r2SCAN meta-GGA gives Zr substituting for Ni at the Σ5 (210)[001] symmetric tilt grain boundary in NiAl with the CsCl structure (substituting for Ni 2.7 Å from the boundary plane, one solute atom per 0.73 nm²) (remark: not checked against measurements; a lower, rearranged form isn't counted) an E_seg relative to a substitutional site in bulk NiAl (negative if bound) of -1.36 eV.
r2SCAN meta-GGA predicts that an O atom (bonded to 1 In and 3 Zn; 2.85 Å from the defect) at interstitial H (charge -1; as H on metal; nearest metals Zn at 1.6 Å, Zn at 1.9 Å, Zn at 2.4 Å, Zn at 2.4 Å and Zn at 2.9 Å) in amorphous ternary oxide containing indium and zinc in a mole ratio of 1 to 5 (remark: such values missed their lab check; a learned potential made the glass; usually not the lowest form at this charge) has a ¹⁷O quadrupole coupling constant (C_Q) of -2.73 MHz and a quadrupolar asymmetry parameter ηQ of 0.62.
ωB97M-V//ωB97X-D3(BJ) predicts that the product complex of the gas-phase ligand exchange InCl3 + Si2H6 → InHCl2 + SiH3SiH2Cl (singlet) (remark: not checked against measurements) has a ΔH_298 with respect to the isolated reactants of -42.9 kJ/mol.
ωB97M-V//ωB97X-D3(BJ) predicts that the gas-phase dissociative electron attachment e⁻ + n-C3F7OCH3 → C2F5 + CH3OCF2⁻ (rearranged) (parent molecule: heptafluoropropyl methyl ether) (remark: not checked against measurements) has an Eth (thermochemical, 0 K) of 0.05 eV.
rev-vdW-DF2 gives the bond scission of adsorbed CH2C(N)CH2O that gives CH2C(N)CHO* and H* on copper (111) (remark: not checked against measurements) a ΔE of reaction with adsorbates at infinite separation of 0.03 eV.
r2SCAN meta-GGA predicts that a missing In atom paired with a missing O atom in indium gallium zinc oxide (InGaZnO4) (P2/m) (with its cations ordered, on the In site with 6 O neighbours at a mean 2.19 Å and the O site with 3 In + 1 Zn neighbours at a mean 2.12 Å, net spin 1 μB at charge +2 and 2 μB at charge +1, in a metastable form at charge +1) (remark: one charge is never the lowest (negative U); a lower electronic state was found; one charge would lose its carrier to a band; such energies were too low in their lab check) has a Franck-Condon photoionization energy for electron release from charge +1 of 0.69 eV and a vertical optical emission energy, defect to valence band, charge +1 before capture of 1.10 eV.
r2SCAN+rVV10 gives molybdenum (100) surface, bare before adsorption, with 5.1 × 10¹⁴ S atoms/cm² adsorbed (0.79 nm² cell) (remark: from a provisional projection; r2SCAN+rVV10's magnetism here may be an artefact) a baseline mean ICOHP per surviving Mo–Mo back bond, prior to modification, surface Mo that goes on to bond 2 added S of -2.18 eV and a mean ICOHP of remaining molybdenum–molybdenum back bonds after the modification at surface Mo attached to 2 added S of -1.68 eV.
rev-vdW-DF2//r2SCAN+rVV10 gives the reaction Si2H6(g) → SiH3* + SiH3* (dissociative adsorption; the two halves go to facing atoms of two dimer rows) at whichever two nearby dimer atoms give the lowest path (bare Si and bare Si) on clean Si(001)-2×1 with −1.5% in-plane biaxial strain (2.29 nm² cell) (remark: r2SCAN+rVV10 missed its lab check on barriers; a state with two lone dangling bonds may have a lower, spin-polarized form) an activation energy from the adsorbed state of 0.50 eV, an ETS relative to separated reactants of -0.10 eV, a reverse reaction barrier of 1.65 eV and an overall barrier height, largest energy difference between any state and a later, higher one of 0.50 eV.
ωB97M-V/C-PCM//B3LYP-D4 with no outer waters and a literature proton hydration energy gives the acid ionization [Cr(OH)3(H2O)3](aq) ⇌ H⁺(aq) + [Cr(OH)4(H2O)2]⁻(aq) (remark: the same calculation in ωB97M-V/SMD missed its lab check) a negative base-10 logarithm of the acid dissociation constant at 25 °C of 12.4.
B2GP-PLYP-D3(BJ)//ωB97X-D3(BJ) gives the gas-phase ion-pair formation e⁻ + Ti(NEtMe) → Ti⁻ + NEtMe⁺ (rearranged) + e⁻ (remark: not checked against measurements; a ground state's spin is unsure) an Eth (thermochemical, 0 K) of 8.01 eV.
r2SCAN meta-GGA gives a Bi substitutional on Pb in tetragonal perovskite O3PbTi an unpaired electron count at charge +1 of 0.0 and an unpaired electron count at charge 0 of 1.
r2SCAN+rVV10 gives an isolated slab with 8 metal-atom layers built from bulk ferroelectric Pca21 Hf0.5Zr0.5O2 in the (110) orientation (polar axis c, Hf and Zr in alternate planes, at +1.5% biaxial strain, bare) (remark: the same calculation in HSE06 missed its lab check; the k-mesh can miss a band edge) an E_vac − E_VBM(bulk) averaged over both surfaces of 6.16 eV.
r2SCAN+rVV10 gives N2O on clean β-Ga2O3(010) (coverage 0.73 per nm², intact) (remark: the surface is metastable, as it has a lower form) an Ead (negative values indicate attraction to the surface) of -0.70 eV.
PBEsol + Landauer transport predicts that a melt-quenched Ta3SiN2 film of about 10 Å thickness between two fcc Rh(111) crystals (the lowest in energy of 3 small samples, listed from the bottom up, close-packed rows parallel, the two leads aligned) (remark: the same calculation in r2SCAN missed its lab check on sharp joins of pure metals; a learned potential made the glass) has an areal resistance of 2.97 fΩ m², an average reflection probability R of 86.7 % and an areal Landauer conductance of 0.2921 ×10¹⁵ S/m².
ωB97M-V//ωB97X-D3(BJ) gives the gas-phase dissociative electron attachment e⁻ + GeMe3(OiPr) → GeMe2(OiPr)⁻ + CH3 (remark: not checked against measurements) an Eth (thermochemical, 0 K) of 1.80 eV.
r2SCAN ΔSCF predicts that an O atom (neighbours Ga at 1.84 Å (which has 4 O), Ga at 1.88 Å (5 O), In at 2.24 Å (5 O); 3.86 Å from the defect) at an O vacancy (charge +2; the missing O was bonded to 2 In and 1 Ga; nearest metals In at 2.1 Å, In at 2.7 Å, Ga at 3.0 Å, Ga at 3.1 Å and Ga at 3.2 Å) in amorphous ternary oxide containing indium and gallium in a mole ratio of 1 to 1 (remark: not checked against measurements; a learned potential made the glass; includes a lasting rearrangement of the glass; without the cell's charged background, about 0.2 eV higher per unit of positive charge) has a ΔBE(O 1s) relative to the O mean in the defect-free film of -0.01 eV.
a collision-limit estimate on CCSD(T)//PBE0-D3(BJ) predicts that the gas-phase reaction LaCp3(AsH3) → LaCp3 + AsH3 (remark: not checked against measurements; at the collision or kT/h limit) has an upper-limit estimate of log10(k∞ / s⁻¹) at T = 300 °C of 13.1.
r2SCAN meta-GGA predicts that the (111) coherent twin boundary in Al (Fm-3m) (under 3% compressive strain along the plane's normal, counting the work against that constant stress) (remark: not checked against measurements) has a fault energy per unit area of 75.4 mJ/m².
one-shot HSE06 on r2SCAN+rVV10 orbitals and geometries gives a free-standing (110) film of 5 cation layers cut from tetragonal (P42/nmc) HfO2 (indexed on a 3.6 × 3.6 × 5.2 Å cell, bare, held to its symmetry) (remark: not checked against measurements) an E(parent bulk) − E(monoclinic P21/c bulk) of 155.5 meV per cation.
r2SCAN+rVV10//rev-vdW-DF2 gives the reaction 1/2 NiSi(s) + SiH2I2(g) → 1/2 NiSi2(s) + 1/2 SiI4(g) + H2(g) (remark: not checked against measurements) an electronic energy of reaction of -0.12 eV, a free energy of reaction, ΔGr, at 200 °C and a partial pressure of 1 bar for each gas of -0.30 eV, a free energy of reaction, ΔGr, at 300 °C and a partial pressure of 1 bar for each gas of -0.33 eV and a free energy of reaction, ΔGr, at 400 °C and a partial pressure of 1 bar for each gas of -0.36 eV.
ωB97M-V/SMD//B3LYP-D4 predicts that the sixth transition state in the aqueous cleavage of the Si-N bond of Si(NH2)F2-N(SiH3)2 (a cluster model of silicon nitride) by HF2⁻ (3 further explicit waters, etchant at 1 mol/L, associative path; at this point: Si-N breaks) has a Wiberg bond index (WBI) for the Si-N bond to the departing group of 0.16, an IAO partial charge of the central Si of 1.95 e and a leaving N atom charge (IAO) of -1.15 e.
scalar-relativistic r2SCAN predicts that an isolated neutral Ca–Ge atom pair (lowest electronic state found, positive if the Ge end is positive) has a dipole moment at a separation of 0.2 Å of 0.38 D, a dipole moment at a separation of 0.25 Å of -0.22 D, a dipole moment at a separation of 0.3 Å of -2.24 D, a dipole moment at a separation of 0.35 Å of -3.50 D, a dipole moment at a separation of 0.4 Å of -4.50 D and a dipole moment at a separation of 0.45 Å of -1.16 D.
HSE06 hybrid DFT gives the Cl interstitial in zinc blende AlAs (remark: a lower state may be missing; this method missed its lab check) a max. stable charge state q of 1 e and a minimum stable charge state of -1 e.
ωB97X-D3(BJ) predicts that gaseous BMe(NEt2)⁺ (singlet, cation of: (diethylamido)(methyl)boron) has a distance between the central B atom and a coordinating C atom of 1.505 Å, a distance between the boron and nitrogen atoms of 1.322 Å and an angle C-B-N of 179 deg.